First-principles data

a Σ3(111) grain boundary in Mo by DFT-r2SCAN → γGB 2.06 J m⁻², GB excess volume 0.283 Å, RA product 0.748 fΩ m²